gaseous Ru(C6H6), name: (benzene)ruthenium
functional: PBE0-D3(BJ)//ωB97X-D3(BJ)
remark: the singlet is spin-contaminated, so the true gap is probably about twice this
S–T gap E_singlet − E_triplet (without ZPVE): 0.36 eV

amorphous mixed oxide of indium, gallium and zinc in the atomic proportions 1:2:1, Zn atom (with a share of the trapped electrons; neighbours O at 1.95, 1.99 and 2.07 Å; nearest metal In at 2.67 Å; 1.75 Å from the defect) at an O vacancy holding one H (charge -1; as H on metal; the missing O was bonded to 3 Ga; nearest metals In at 1.6 Å, Zn at 1.7 Å, In at 2.6 Å, Ga at 2.7 Å and Zn at 3.9 Å)
functional: LAK on r²SCAN geometries
remark: such values missed their lab check; a learned potential made the glass; metals trap two of the electrons, and in HSE06 such forms are almost never as stable as charge +1
⁶⁷Zn quadrupole coupling constant (C_Q): 17.4 MHz
η_Q: 0.24

SiH3(NiPr2) on Mo(110) bearing a (2×1) half layer of O at threefold sites, coverage 0.89 per nm², intact
functional: vdW-DF2
remark: not checked against measurements; at best metastable, as a reacted form is lower in r2SCAN+rVV10
adsorbate binding energy E_b (more negative = stronger binding): -0.82 eV

tetragonal BiLa2O2 (I4/mmm), r2SCAN structure
functional: LAK + Boltzmann transport with a constant mean free path
remark: not checked against measurements
transverse Lorentz-force magnetoresistance Δρ/ρ (mean over three axes, B × MFP = 100 T nm): 0.68 %
transverse Lorentz-force magnetoresistance Δρ/ρ (mean over three axes, B × MFP = 1000 T nm): 23 %
longitudinal orbital magnetoresistance Δρ/ρ at Bℓ = 100 T nm, averaged over three axes: 0.28 %
longitudinal orbital magnetoresistance Δρ/ρ at Bℓ = 1000 T nm, averaged over three axes: 5.0 %

α-cristobalite SiO2(101) with 4.9 × 10¹⁴ F atoms per cm², reaction Si* + F* + HBr(g) → SiBr* + HF(g) at a top Si atom (originally bonded to 3 O and 1 F), 1.63 nm² cell
functional: RPBE//r²SCAN+rVV10
remark: not checked against measurements
energy change on ligand uptake: 0.60 eV

cubic AlSb (F-43m), Frank partial of vacancy type, Burgers vector 1/3⟨111⟩, line along ⟨110⟩, fault plane (111), lowest core structure found, dipole array with cores 18 Å apart
functional: HSE06 on r²SCAN geometries
remark: not checked against measurements; a split core, whose energy depends on the cell
total energy per unit length of dislocation line, E_core + E_el + E_SF, Al/Sb core average: 0.752 eV/Å

H-transfer step from adsorbed CH3C(O)2CHC(CH)O to the Ru(10-15) surface, CH3C(O)2CHC(CH)O* → CH3C(O)2CC(CH)O* + H*
functional: optB88-vdW//rev-vdW-DF2
remark: the same calculation in rev-vdW-DF2 missed its lab check
forward activation barrier from the adsorbed reactant: 0.58 eV

amorphous mixed oxide of indium, gallium and zinc in the atomic proportions 10:1:1, O atom (bonded to 4 In; 3.93 Å from the defect) at an O vacancy holding one H (charge -1; as H on metal; the missing O was bonded to 4 In; nearest metals In at 1.7 Å, In at 1.9 Å, In at 2.2 Å, In at 3.1 Å and In at 3.7 Å)
functional: r²SCAN
remark: not checked against measurements; a learned potential made the glass; it may ionize in a larger cell; metals trap two of the electrons, and in HSE06 such forms are almost never as stable as charge +1; without the cell's charged background, about 0.2 eV higher per unit of positive charge; with the core hole its sign may differ
ΔE_B(O 1s, initial state) with respect to the pristine-film O average: 0.64 eV
ΔE_B(O 1s, initial state) with respect to the same site in the defect-free cell: 0.17 eV

gas-phase dissociation C5F12 → n-C3F7 + C2F5, parent molecule: perfluoropentane
functional: B2GP-PLYP-D3(BJ)//ωB97X-D3(BJ)
remark: not checked against measurements
energy required to break the bond at T = 0 K: 3.52 eV

gas-phase electron-impact dissociative ionization TiCl2(NH2)2 + e⁻ → Cl⁺ + TiCl(NH2)2 + 2e⁻
functional: CCSD(T)//ωB97X-D3(BJ)
remark: not checked against measurements; some of this molecule's thresholds have a large triples correction
thermodynamic threshold (T = 0 K): 17.26 eV

first intermediate in the aqueous cleavage of the Si-Ge bond of Si(OSiH3)(GeH3)2-GeH3 (a cluster model of SiGe under its native oxide) by OH⁻, 3 further explicit waters, etchant at 1 mol/L, associative path; at this point: adduct
functional: ωB97M-V/SMD//B3LYP-D4
Si(central)–Ge(leaving) Wiberg index: 0.89
IAO partial charge of the central Si: 0.90 e
partial charge on the leaving germanium from intrinsic atomic orbital analysis: 0.13 e

monoclinic ZnGaInO4 (P2/m), N_{i} center, with its cations ordered, net spin 2 μB at charge +1 and 1 μB at charge 0, in a metastable form at charge +1
functional: HISS
remark: one charge is never the lowest (negative U); this method missed its lab check
E(+1/0) - E_VBM: 2.36 eV
E_CBM - E(+1/0): 1.68 eV

the gas-phase reaction CdCl2 → CdCl + Cl
functional: PBE0-D3(BJ)
bond-breaking enthalpy at 298 K: 376.0 kJ/mol
entropy of reaction at 298 K and 1 bar: 136 J/(mol K)

gas-phase electron-impact dissociative ionization HfF2(OH)2 + e⁻ → F⁺ + HfF(OH)2 + 2e⁻
functional: PBE0-D3(BJ)//ωB97X-D3(BJ)
remark: not checked against measurements
thermodynamic threshold (T = 0 K): 24.19 eV

amorphous Al2O3 with 7.2 OH per nm², reaction C3H9OSi* + H2 → C3H10OSi + H* at a full inhibitor layer of (dimethylamino)trimethylsilane (bound by SiMe3(NMe2) + H* → SiC3H9* + C2H7N; 2.7 per nm²), 1.11 nm² cell, gas at 10 Pa
functional: transition-state theory on rev-vdW-DF2//r²SCAN+rVV10
remark: r2SCAN+rVV10 missed its lab check on layers' densities and losses; one patch of a glass that a learned potential made; the slab has a lower form
log₁₀ of the net reaction rate per surface site (s⁻¹) at 150 °C, side reactions ignored: -20.2
log₁₀ of the net reaction rate per surface site (s⁻¹) at 250 °C, side reactions ignored: -15.9
log₁₀ of the net reaction rate per surface site (s⁻¹) at 350 °C, side reactions ignored: -12.9
log₁₀ of the net reaction rate per surface site (s⁻¹) at 450 °C, side reactions ignored: -10.7

hexagonal YAl3 (P63/mmc), Al on Y's site paired with one Y vacancy
functional: RPBE + transition-state theory with r²SCAN vibrations
remark: the same calculation in r2SCAN missed its lab check on diffusion in compounds
base-10 logarithm of the c-axis defect diffusivity in cm²/s at 300 °C: -23.8

gas-phase ion-pair formation e⁻ + LaCl2(OiPr) → LaCl2⁺ + OiPr⁻ + e⁻
functional: r²SCAN-D4//ωB97X-D3(BJ)
remark: not checked against measurements
thermodynamic threshold (T = 0 K): 9.08 eV

β-Si3N4(0001) (6.0 NH2/nm², 6.0 NH/nm²), W atom (in C6O6W; bonded to 6 C) of reacted W(CO)6 (turned into C6H2NO6W (with NH2 from the slab, on Si)), coverage 0.67 per nm²
functional: HSE06 ΔSCF on r²SCAN+rVV10 geometries
remark: its lab check passed, but had no case like this; its calibration, in a metal, may not carry over; other products may be lower; less sure for a transition metal in a compound
W 4f7/2 core-electron binding energy (CEBE) from the adsorbate-free substrate's vacuum level on a scale anchored to one measured line: 35.41 eV

Si(100)-(2×1), with one H on each dimer atom, after replacing 6.8 H per nm² by F, removal of one surface atom as SiF2(g), 1.18 nm² cell
functional: HSE06//r²SCAN+rVV10
remark: not checked against measurements; an upper bound
lowest removal energy found among the sites, with any ligands supplied by the surface: 4.66 eV

sulfur vacancy (V_S) close to the interface of single-layer MoS2 with h-BN, 1.5 Å into the monolayer MoS2 from interface 1, total charge 0, reaction: the S vacancy + H2 → 2 H on its cations
functional: RPBE
remark: one path at one site in one model; may include a change elsewhere in the stack; not checked against measurements
activation energy of the forward reaction: 0.32 eV
E_a,rev: 0.90 eV
energy of reaction (final minus initial state): -0.58 eV

oxygen vacancy near the a-HfO2/a-SiO2 interface, 5.4 Å into the amorphous SiO2 from interface 1, total charge 0, reaction: Si-Si + H2 → Si-H + H-Si
functional: RPBE + transition-state theory with a kT/h prefactor
remark: one path at one site in one model; the products have a lower arrangement; not checked against measurements
log10 k_r (s⁻¹, ZPE-corrected, T = 125 °C): -10.6
log10 k_r (s⁻¹, ZPE-corrected, T = 400 °C): -0.8

CH2CNCH on the (111) surface of iridium
functional: RPBE//rev-vdW-DF2
remark: the same calculation in rev-vdW-DF2 missed its lab check
ΔE_f (vs. CH4(g), NH3(g), H2(g)): 4.92 eV

gas-phase reaction Pd(guan)2 → Pd(guan) + guan, guan: N,N'-diisopropyl-2-dimethylamidoguanidinato
functional: a collision-limit estimate on PBE0-D3(BJ)
remark: not checked against measurements
log10 of an upper bound on the high-pressure rate constant in s⁻¹ at 200 °C: -13.7
log10 of an upper bound on the high-pressure rate constant in s⁻¹ at 300 °C: -7.4
log10 of an upper bound on the high-pressure rate constant in s⁻¹ at 400 °C: -3.0

clean Ir-terminated IrAl(100) surface (CsCl-type structure), primitive surface cell
functional: PBEsol with spin–orbit coupling + Boltzmann transport
remark: the same calculation in r2SCAN missed its lab check on pure metals
diffuse scattering fraction 1 - p (0 for specular scattering): 0.030
dρ/d(1/t) per surface in the thick-film limit: 1.53 μΩ cm nm
fraction of drift momentum lost in electron scattering, 1 - p, before relaxation (0 if specular): 0.031
thickness-normalised excess resistivity Δρ·d for one surface of a thick film, 100% diffuse scattering: 50.92 μΩ cm nm